{"compound": "CuAu-ordered Ga2AsP", "space_group": "P-4m2", "method": "PBEsol+D3", "alloy formation enthalpy from the F-43m parent compounds GaP and GaAs [meV atom⁻¹]": 7.508}